[DD-r2SCAN] α-quartz SiO2, Si-site B adjacent to Si-site P (B_Si–P_Si), net spin moment: 0 μB for charge 0, 1 μB for charge -1, metastable defect configuration for charge 0 (remark: one charge is never the lowest (negative U); such values missed their lab check): relaxation energy in charge state 0, from the equilibrium geometry of charge state -1 = 4.00 eV, dimensionless Huang–Rhys coupling constant S for the defect relaxing in charge state 0 from its charge -1 geometry = 90, effective harmonic phonon energy of the q = 0 potential energy curve in the 0/-1 configuration coordinate diagram = 42 meV, effective harmonic phonon energy of the q = -1 potential energy curve in the 0/-1 configuration coordinate diagram = 45 meV, emission linewidth at 0 K for hole capture by the -1 charge state = 0.89 eV
[HISS] HfZrO4 (space group Pc), Sc on Hf's site, net spin 1 μB at charge 0 and 0 μB at charge -1 (remark: the same atoms are lower as another defect; such values missed their lab check): relaxation energy in charge state 0, from the equilibrium geometry of charge state -1 = 1.36 eV, dimensionless Huang–Rhys coupling constant S for the defect relaxing in charge state 0 from its charge -1 geometry = 36, effective harmonic phonon energy of the q = 0 potential energy curve in the 0/-1 configuration coordinate diagram = 33 meV, relaxation energy in charge state -1, from the equilibrium geometry of charge state 0 = 1.45 eV, dimensionless Huang–Rhys coupling constant S for the defect relaxing in charge state -1 from its charge 0 geometry = 36, effective harmonic phonon energy of the q = -1 potential energy curve in the 0/-1 configuration coordinate diagram = 36 meV
[HISS] GaN, Ga-site B adjacent to Ga-site Ca (B_Ga–Ca_Ga), net magnetization 2 μB (q = +1), 1 μB (q = 0) (remark: the same atoms are lower as another defect; such values missed their lab check): relaxation energy in charge state +1, from the equilibrium geometry of charge state 0 = 0.68 eV, dimensionless Huang–Rhys coupling constant S for the defect relaxing in charge state +1 from its charge 0 geometry = 17, effective harmonic phonon energy of the q = +1 potential energy curve in the +1/0 configuration coordinate diagram = 34 meV, relaxation energy in charge state 0, from the equilibrium geometry of charge state +1 = 0.76 eV, dimensionless Huang–Rhys coupling constant S for the defect relaxing in charge state 0 from its charge +1 geometry = 18, effective harmonic phonon energy of the q = 0 potential energy curve in the +1/0 configuration coordinate diagram = 37 meV
[r2SCAN] zinc-blende GaAs (space group F-43m), W on Ga's site, net spin 2 μB at charge +1 and 1 μB at charge 0 (remark: the spin is unsure; such values missed their lab check): relaxation energy in charge state +1, from the equilibrium geometry of charge state 0 = 0.06 eV, dimensionless Huang–Rhys coupling constant S for the defect relaxing in charge state +1 from its charge 0 geometry = 3.0, effective harmonic phonon energy of the q = +1 potential energy curve in the +1/0 configuration coordinate diagram = 19 meV, relaxation energy in charge state 0, from the equilibrium geometry of charge state +1 = 0.07 eV, dimensionless Huang–Rhys coupling constant S for the defect relaxing in charge state 0 from its charge +1 geometry = 3.0, effective harmonic phonon energy of the q = 0 potential energy curve in the +1/0 configuration coordinate diagram = 20 meV
[r2SCAN] InGaZnO4 (space group P2/m), N on O's site next to Sn on In's site, with its cations ordered, on the In site with 6 O neighbours at a mean 2.19 Å and the O site with 1 Ga + 3 In neighbours at a mean 2.15 Å, net spin 1 μB at charge +3 and 2 μB at charge +2, in a metastable form at charge +2 (remark: it has rearranged away from the named sites; one charge is never the lowest (negative U); the pair isn't bound at some charges; such values missed their lab check): relaxation energy in charge state +3, from the equilibrium geometry of charge state +2 = 1.20 eV
[HSE06] Si, substitutional Au atom adjacent to interstitial Li (Au_Si–Li_i), net magnetization 2 μB (q = 0), 1 μB (q = -1) (remark: the spin is unsure; such values missed their lab check): relaxation energy in charge state 0, from the equilibrium geometry of charge state -1 = 0.11 eV, dimensionless Huang–Rhys coupling constant S for the defect relaxing in charge state 0 from its charge -1 geometry = 6.3, effective harmonic phonon energy of the q = 0 potential energy curve in the 0/-1 configuration coordinate diagram = 17 meV, relaxation energy in charge state -1, from the equilibrium geometry of charge state 0 = 0.10 eV, dimensionless Huang–Rhys coupling constant S for the defect relaxing in charge state -1 from its charge 0 geometry = 6.0, effective harmonic phonon energy of the q = -1 potential energy curve in the 0/-1 configuration coordinate diagram = 18 meV
[DD-r2SCAN] α-Al2O3 (space group R-3c, no. 167), Al-site Mg (Mg_Al), net magnetization 1 μB (q = 0), 0 μB (q = -1) (remark: from an extrapolated curve; such values missed their lab check): relaxation energy in charge state 0, from the equilibrium geometry of charge state -1 = 1.55 eV, dimensionless Huang–Rhys coupling constant S for the defect relaxing in charge state 0 from its charge -1 geometry = 23
[DD-r2SCAN] alpha-CaF2, F-site O (O_F), net magnetization 0 μB (q = +1), 1 μB (q = 0) (remark: a lower electronic state was found; such values missed their lab check): relaxation energy in charge state +1, from the equilibrium geometry of charge state 0 = 3.98 eV, relaxation energy in charge state 0, from the equilibrium geometry of charge state +1 = 6.47 eV
[r2SCAN] InP, In-site Ag (Ag_In), net magnetization 1 μB (q = -1), 0 μB (q = -2) (remark: such values missed their lab check): relaxation energy in charge state -1, from the equilibrium geometry of charge state -2 = 0.09 eV, dimensionless Huang–Rhys coupling constant S for the defect relaxing in charge state -1 from its charge -2 geometry = 6.4, effective harmonic phonon energy of the q = -1 potential energy curve in the -1/-2 configuration coordinate diagram = 11 meV, relaxation energy in charge state -2, from the equilibrium geometry of charge state -1 = 0.10 eV, dimensionless Huang–Rhys coupling constant S for the defect relaxing in charge state -2 from its charge -1 geometry = 6.7, effective harmonic phonon energy of the q = -2 potential energy curve in the -1/-2 configuration coordinate diagram = 12 meV
[DD-r2SCAN] HfSiO4 (space group I41/amd), N on O's site, net spin 2 μB at charge +3 and 1 μB at charge +2, in a metastable form at charge +2 (remark: one charge is never the lowest (negative U); the same atoms are lower as another defect; the spin is unsure; such values missed their lab check): relaxation energy in charge state +3, from the equilibrium geometry of charge state +2 = 1.78 eV, dimensionless Huang–Rhys coupling constant S for the defect relaxing in charge state +3 from its charge +2 geometry = 64, effective harmonic phonon energy of the q = +3 potential energy curve in the +3/+2 configuration coordinate diagram = 24 meV, relaxation energy in charge state +2, from the equilibrium geometry of charge state +3 = 2.12 eV, dimensionless Huang–Rhys coupling constant S for the defect relaxing in charge state +2 from its charge +3 geometry = 52, effective harmonic phonon energy of the q = +2 potential energy curve in the +3/+2 configuration coordinate diagram = 38 meV
[HSE06] monoclinic ZrO2, Zr self-interstitial (Zr_i), net magnetization 1 μB (q = +1), 0 μB (q = 0) (remark: such values missed their lab check): relaxation energy in charge state +1, from the equilibrium geometry of charge state 0 = 0.62 eV, dimensionless Huang–Rhys coupling constant S for the defect relaxing in charge state +1 from its charge 0 geometry = 15, effective harmonic phonon energy of the q = +1 potential energy curve in the +1/0 configuration coordinate diagram = 30 meV, relaxation energy in charge state 0, from the equilibrium geometry of charge state +1 = 0.58 eV, dimensionless Huang–Rhys coupling constant S for the defect relaxing in charge state 0 from its charge +1 geometry = 14, effective harmonic phonon energy of the q = 0 potential energy curve in the +1/0 configuration coordinate diagram = 29 meV
[HISS] α-quartz GeO2, Ge-site Y (Y_Ge), net magnetization 2 μB (q = +1), 1 μB (q = 0) (remark: it has rearranged away from the named sites; the same atoms are lower as another defect; the spin is unsure; such values missed their lab check): relaxation energy in charge state +1, from the equilibrium geometry of charge state 0 = 1.55 eV, relaxation energy in charge state 0, from the equilibrium geometry of charge state +1 = 2.00 eV
[DD-r2SCAN] β-Ga2O3 (space group C2/m, no. 12), Ga-site K (K_Ga), 6-fold O-coordinated Ga site, mean distance 2.00 Å, total magnetic moment 0 μB for q = 0 and 1 μB for q = -1 (remark: a lower electronic state was found; one charge is never the lowest (negative U); such values missed their lab check): relaxation energy in charge state 0, from the equilibrium geometry of charge state -1 = 3.03 eV
[HISS] 4H-SiC, C-site B adjacent to a vacancy on the C sublattice (B_C–V_C), C(k) and C(k) sites, total magnetization 0 μ_B (q = +1) and 1 μ_B (q = 0) (remark: such values missed their lab check): relaxation energy in charge state +1, from the equilibrium geometry of charge state 0 = 0.73 eV, dimensionless Huang–Rhys coupling constant S for the defect relaxing in charge state +1 from its charge 0 geometry = 17, effective harmonic phonon energy of the q = +1 potential energy curve in the +1/0 configuration coordinate diagram = 40 meV, relaxation energy in charge state 0, from the equilibrium geometry of charge state +1 = 0.62 eV, dimensionless Huang–Rhys coupling constant S for the defect relaxing in charge state 0 from its charge +1 geometry = 14, effective harmonic phonon energy of the q = 0 potential energy curve in the +1/0 configuration coordinate diagram = 39 meV
[HISS] GaP, Ga-site Pt (Pt_Ga), net magnetization 1 μB (q = -2), 0 μB (q = -3) (remark: such values missed their lab check): relaxation energy in charge state -2, from the equilibrium geometry of charge state -3 = 0.20 eV, dimensionless Huang–Rhys coupling constant S for the defect relaxing in charge state -2 from its charge -3 geometry = 11, effective harmonic phonon energy of the q = -2 potential energy curve in the -2/-3 configuration coordinate diagram = 16 meV, relaxation energy in charge state -3, from the equilibrium geometry of charge state -2 = 0.18 eV, dimensionless Huang–Rhys coupling constant S for the defect relaxing in charge state -3 from its charge -2 geometry = 11, effective harmonic phonon energy of the q = -3 potential energy curve in the -2/-3 configuration coordinate diagram = 15 meV
[HSE06] monoclinic HfO2 (space group P21/c), La on Hf's site next to interstitial Cu, net spin 0 μB at charge +2 and 1 μB at charge +1, in a metastable form at charge +1 (remark: such values missed their lab check): relaxation energy in charge state +2, from the equilibrium geometry of charge state +1 = 1.02 eV, dimensionless Huang–Rhys coupling constant S for the defect relaxing in charge state +2 from its charge +1 geometry = 21, effective harmonic phonon energy of the q = +2 potential energy curve in the +2/+1 configuration coordinate diagram = 40 meV, relaxation energy in charge state +1, from the equilibrium geometry of charge state +2 = 1.12 eV, dimensionless Huang–Rhys coupling constant S for the defect relaxing in charge state +1 from its charge +2 geometry = 25, effective harmonic phonon energy of the q = +1 potential energy curve in the +2/+1 configuration coordinate diagram = 39 meV